Relaxed structures from a DFT study of these cases:
- the Cl-N pair (Cl on Mo's site and interstitial N) in Mo (Im-3m); 108-site supercell
- Cl on Mo's site in Mo (Im-3m); 108-site supercell
- interstitial N in Mo (Im-3m); 108-site supercell

They can include metastable forms, forms that only their symmetry keeps from distorting, and reference structures, such as a clean host or a free molecule. Many lattices were held, and may come from another functional. Learned potentials proposed many of the starting structures, and made any amorphous part.

A supercell with Cl in place of Mo and interstitial N (1 Cl, 107 Mo and 1 N atoms), relaxed in r2SCAN:
109
Lattice="0 -9.4647 -9.4647 9.4647 -9.4647 0 -9.4647 -9.4647 0" pbc="T T T"
Mo -3.101 -22.123 -9.411
Mo -0.054 -22.123 -9.411
Cl -1.577 -24.633 -7.887
Mo 1.636 -23.658 -7.887
N -1.577 -22.222 -7.887
Mo -4.727 -20.494 -7.887
Mo 1.573 -20.494 -7.887
Mo 4.727 -20.516 -7.887
Mo -1.577 -20.241 -7.887
Mo 7.887 -17.526 -7.887
Mo -7.871 -17.372 -7.887
Mo 4.716 -17.372 -7.887
Mo -4.732 -17.339 -7.887
Mo -1.577 -17.271 -7.887
Mo 1.577 -17.339 -7.887
Mo -4.733 -14.194 -7.887
Mo -1.577 -14.18 -7.887
Mo 1.578 -14.194 -7.887
Mo 4.674 -14.194 -7.887
Mo -1.577 -11.08 -7.887
Mo 1.583 -11.051 -7.887
Mo -3.101 -22.123 -6.364
Mo -0.054 -22.123 -6.364
Mo 3.143 -22.079 -6.305
Mo -3.171 -18.899 -6.293
Mo 0.016 -18.899 -6.293
Mo 3.154 -18.933 -6.31
Mo -6.3 -15.778 -6.305
Mo -3.156 -15.759 -6.309
Mo 0.001 -15.759 -6.309
Mo 3.145 -15.778 -6.305
Mo 6.257 -15.78 -6.257
Mo -3.162 -12.623 -6.303
Mo 0.007 -12.623 -6.303
Mo 3.166 -12.615 -6.305
Mo -3.162 -9.486 -6.302
Mo 0.008 -9.486 -6.302
Mo 3.156 -9.468 -6.31
Mo 0.053 -6.315 -6.257
Mo -1.577 -20.494 -4.737
Mo 1.567 -20.518 -4.743
Mo -4.74 -17.355 -4.724
Mo 1.585 -17.355 -4.724
Mo 4.728 -17.354 -4.728
Mo -1.577 -17.339 -4.733
Mo -7.892 -14.196 -4.737
Mo -4.738 -14.194 -4.727
Mo -1.577 -14.194 -4.732
Mo 1.583 -14.194 -4.727
Mo 4.737 -14.196 -4.737
Mo 7.887 -14.194 -4.674
Mo -1.577 -11.051 -4.727
Mo 4.743 -11.053 -4.743
Mo -4.744 -11.042 -4.721
Mo 1.589 -11.042 -4.721
Mo -1.577 -7.907 -4.716
Mo 1.582 -7.889 -4.728
Mo 0.005 -22.079 -3.166
Mo 0 -18.933 -3.156
Mo -3.16 -15.778 -3.164
Mo 0.005 -15.778 -3.164
Mo 3.155 -15.773 -3.155
Mo -6.31 -12.619 -3.155
Mo 3.155 -12.619 -3.155
Mo 6.305 -12.615 -3.166
Mo -6.31 -9.47 -3.155
Mo -3.155 -9.468 -3.154
Mo 0 -9.468 -3.154
Mo 3.155 -9.47 -3.155
Mo 6.31 -9.468 -3.156
Mo 3.155 -6.308 -3.155
Mo -3.16 -12.615 -3.143
Mo 0.005 -12.615 -3.143
Mo -3.16 -6.314 -3.145
Mo 0.005 -6.314 -3.145
Mo -1.577 -17.372 -1.594
Mo 1.582 -17.354 -1.582
Mo -4.728 -14.196 -1.573
Mo -1.577 -14.194 -1.636
Mo 1.573 -14.196 -1.573
Mo 4.727 -14.194 -1.583
Mo -4.722 -11.053 -1.567
Mo 1.567 -11.053 -1.567
Mo 7.887 -11.051 -1.583
Mo -7.876 -11.042 -1.589
Mo -1.577 -11.029 -1.573
Mo 4.721 -11.042 -1.589
Mo -4.74 -7.89 -1.585
Mo -1.577 -7.874 -1.577
Mo 1.585 -7.89 -1.585
Mo 4.728 -7.889 -1.582
Mo -1.577 -4.729 -1.578
Mo 1.583 -4.729 -1.583
Mo 0.053 -15.78 -0.053
Mo 6.257 -6.315 -0.053
Mo -6.298 -12.615 -0.005
Mo 3.143 -12.615 -0.005
Mo 6.303 -12.623 -0.007
Mo -6.308 -9.468 0
Mo 3.154 -9.468 0
Mo 6.302 -9.486 -0.008
Mo -3.171 -9.434 -0.016
Mo 0.016 -9.434 -0.016
Mo -6.3 -6.314 -0.005
Mo -3.156 -6.294 -0.001
Mo 0.001 -6.294 -0.001
Mo 3.145 -6.314 -0.005
Mo 0.007 -3.158 -0.007
Mo 0.008 -0.021 -0.008

A supercell with Cl in place of Mo and interstitial N (1 Cl, 107 Mo and 1 N atoms), relaxed in r2SCAN:
109
Lattice="0 -9.4647 -9.4647 9.4647 -9.4647 0 -9.4647 -9.4647 0" pbc="T T T"
Mo -3.148 -18.933 -9.459
Mo -0.006 -18.933 -9.459
Cl -1.577 -24.128 -7.982
Mo 1.692 -23.652 -7.899
Mo -4.78 -20.49 -7.907
Mo 1.626 -20.49 -7.907
Mo 4.758 -20.503 -7.89
Mo -7.881 -17.351 -7.893
Mo -4.727 -17.354 -7.893
Mo -1.577 -17.379 -7.892
Mo 1.572 -17.354 -7.893
Mo 4.726 -17.351 -7.893
Mo 7.887 -17.421 -7.873
Mo -4.699 -14.206 -7.893
Mo -1.577 -14.206 -7.893
Mo 1.544 -14.206 -7.893
Mo 4.618 -14.188 -7.899
Mo -1.577 -11.038 -7.895
Mo 1.552 -11.038 -7.89
Mo -1.577 -20.561 -7.843
Mo 0.345 -22.087 -6.309
Mo -3.182 -18.92 -6.311
Mo 0.027 -18.92 -6.311
Mo 3.177 -18.92 -6.311
Mo -9.438 -15.767 -6.311
Mo -6.283 -15.782 -6.306
Mo -3.146 -15.783 -6.309
Mo -0.009 -15.783 -6.309
Mo 3.128 -15.782 -6.306
Mo 6.283 -15.767 -6.311
Mo -6.185 -12.609 -6.3
Mo -3.122 -12.618 -6.311
Mo -0.033 -12.618 -6.311
Mo 3.031 -12.609 -6.3
Mo 5.964 -12.622 -6.309
Mo -3.152 -9.46 -6.302
Mo -0.003 -9.46 -6.302
Mo 3.133 -9.456 -6.311
N -1.577 -21.994 -6.201
Mo -1.577 -20.514 -4.742
Mo 1.613 -20.497 -4.723
Mo -4.736 -17.36 -4.727
Mo -1.577 -17.369 -4.736
Mo 1.581 -17.36 -4.727
Mo 4.737 -17.345 -4.735
Mo -7.842 -14.218 -4.716
Mo -4.709 -14.204 -4.728
Mo -1.577 -14.208 -4.729
Mo 1.554 -14.204 -4.728
Mo 4.687 -14.218 -4.716
Mo 7.887 -14.125 -4.722
Mo -4.715 -11.031 -4.717
Mo -1.577 -11.035 -4.726
Mo 1.56 -11.031 -4.717
Mo 4.697 -11.032 -4.723
Mo -1.577 -7.865 -4.734
Mo 1.572 -7.88 -4.735
Mo -3.154 -15.782 -3.153
Mo 0 -15.782 -3.153
Mo 6.314 -15.772 -3.159
Mo -3.151 -12.612 -3.161
Mo -0.003 -12.612 -3.161
Mo -0.004 -6.307 -3.159
Mo 0.003 -18.923 -3.15
Mo 3.149 -15.773 -3.149
Mo -9.436 -12.616 -3.137
Mo -6.287 -12.617 -3.145
Mo 3.133 -12.617 -3.145
Mo 6.281 -12.616 -3.137
Mo -6.301 -9.455 -3.147
Mo -3.144 -9.457 -3.144
Mo -0.011 -9.457 -3.144
Mo 3.146 -9.455 -3.147
Mo 6.306 -9.458 -3.15
Mo 3.161 -6.308 -3.149
Mo -1.577 -17.355 -1.586
Mo 1.585 -17.353 -1.583
Mo -4.732 -14.204 -1.575
Mo -1.577 -14.162 -1.628
Mo 1.578 -14.204 -1.575
Mo 4.736 -14.206 -1.578
Mo -4.717 -11.056 -1.563
Mo -1.577 -11.05 -1.553
Mo 1.562 -11.056 -1.563
Mo -7.88 -11.036 -1.582
Mo 4.725 -11.036 -1.582
Mo 7.887 -11.042 -1.591
Mo -4.734 -7.901 -1.584
Mo -1.577 -7.891 -1.578
Mo 1.579 -7.901 -1.584
Mo 4.725 -7.888 -1.583
Mo -1.577 -4.737 -1.593
Mo 1.574 -4.742 -1.578
Mo 0 -18.924 -0.007
Mo -3.166 -15.765 -0.009
Mo 0.011 -15.765 -0.009
Mo -3.188 -12.623 -0.012
Mo 0.033 -12.623 -0.012
Mo 3.192 -12.614 -0.007
Mo -6.314 -9.458 -0.002
Mo 3.159 -9.458 -0.002
Mo 6.31 -9.46 -0.007
Mo -6.3 -6.319 -0.01
Mo -3.149 -6.316 -0.006
Mo -0.006 -6.316 -0.006
Mo 3.145 -6.319 -0.01
Mo -3.144 -3.152 -0.007
Mo -0.011 -3.152 -0.007
Mo 3.118 -3.15 -0.007

A supercell with Cl in place of Mo and interstitial N (1 Cl, 107 Mo and 1 N atoms), relaxed in r2SCAN:
109
Lattice="0 -9.4647 -9.4647 9.4647 -9.4647 0 -9.4647 -9.4647 0" pbc="T T T"
Mo 0 -15.795 -9.462
Mo -0.003 -18.967 -9.437
Cl -1.57 -24.085 -7.887
Mo 1.67 -23.638 -7.887
N -0.027 -20.618 -7.887
Mo -4.857 -20.502 -7.887
Mo -1.954 -20.491 -7.887
Mo 1.915 -20.5 -7.887
Mo 4.844 -20.506 -7.887
Mo -1.6 -17.36 -7.887
Mo 1.594 -17.359 -7.887
Mo 7.895 -17.428 -7.887
Mo -7.893 -17.339 -7.887
Mo -4.754 -17.344 -7.887
Mo 4.751 -17.339 -7.887
Mo -4.701 -14.206 -7.887
Mo -1.567 -14.212 -7.887
Mo 1.568 -14.212 -7.887
Mo 4.668 -14.168 -7.887
Mo -1.548 -11.046 -7.887
Mo 1.543 -11.044 -7.887
Mo 0.007 -25.204 -6.308
Mo 0.032 -22.061 -6.305
Mo -0.003 -18.967 -6.337
Mo -3.214 -18.899 -6.287
Mo 3.206 -18.906 -6.293
Mo -6.307 -15.779 -6.301
Mo -3.153 -15.771 -6.306
Mo 0 -15.795 -6.312
Mo 3.151 -15.776 -6.302
Mo 6.313 -15.757 -6.307
Mo -6.245 -12.633 -6.285
Mo -3.127 -12.62 -6.307
Mo -0.003 -12.625 -6.305
Mo 3.113 -12.618 -6.302
Mo 6.236 -12.627 -6.272
Mo -3.136 -9.46 -6.3
Mo 0.005 -9.459 -6.297
Mo 3.127 -9.458 -6.308
Mo -1.605 -20.51 -4.734
Mo 1.587 -20.526 -4.745
Mo -4.746 -17.355 -4.717
Mo -1.571 -17.361 -4.741
Mo 1.577 -17.371 -4.736
Mo 4.74 -17.341 -4.727
Mo -7.883 -14.202 -4.734
Mo -4.72 -14.209 -4.723
Mo -1.57 -14.208 -4.729
Mo 1.571 -14.21 -4.727
Mo 4.726 -14.204 -4.728
Mo 7.89 -14.168 -4.688
Mo 4.717 -11.053 -4.737
Mo -4.72 -11.037 -4.718
Mo -1.57 -11.043 -4.724
Mo 1.575 -11.04 -4.715
Mo -1.573 -7.879 -4.724
Mo 1.572 -7.882 -4.724
Mo -3.15 -18.926 -3.154
Mo -0.005 -18.935 -3.173
Mo 3.152 -18.923 -3.154
Mo -6.308 -15.767 -3.153
Mo -3.16 -15.778 -3.156
Mo 0.004 -15.781 -3.157
Mo 3.157 -15.767 -3.156
Mo -9.46 -12.618 -3.158
Mo -6.311 -12.622 -3.152
Mo -3.156 -12.618 -3.17
Mo 0.004 -12.618 -3.151
Mo 3.154 -12.622 -3.158
Mo -3.15 -9.461 -3.156
Mo 3.152 -9.459 -3.156
Mo -3.16 -6.314 -3.154
Mo 0.004 -6.317 -3.153
Mo 6.309 -12.618 -3.14
Mo -0.005 -9.471 -3.136
Mo -1.573 -17.343 -1.586
Mo 1.572 -17.347 -1.585
Mo -4.738 -14.204 -1.582
Mo -1.574 -14.168 -1.621
Mo 1.582 -14.202 -1.576
Mo 4.745 -14.209 -1.587
Mo -4.748 -11.053 -1.573
Mo 1.587 -11.061 -1.565
Mo -7.889 -11.04 -1.595
Mo -1.605 -11.045 -1.576
Mo 4.745 -11.037 -1.592
Mo 7.895 -11.043 -1.585
Mo -4.746 -7.89 -1.593
Mo -1.571 -7.896 -1.569
Mo 1.577 -7.906 -1.574
Mo 4.74 -7.876 -1.583
Mo -1.57 -4.744 -1.581
Mo 1.571 -4.746 -1.583
Mo 0.005 -18.924 -0.013
Mo -3.152 -15.757 -0.003
Mo 0.007 -15.739 -0.002
Mo -3.229 -12.627 -0.037
Mo 0.032 -12.596 -0.005
Mo 3.22 -12.633 -0.025
Mo -6.338 -9.458 -0.001
Mo 6.328 -9.46 -0.01
Mo -3.214 -9.435 -0.023
Mo 3.206 -9.441 -0.017
Mo -6.307 -6.315 -0.009
Mo -3.153 -6.306 -0.004
Mo 3.151 -6.311 -0.007
Mo -3.127 -3.155 -0.002
Mo -0.003 -3.161 -0.004
Mo 3.113 -3.154 -0.008
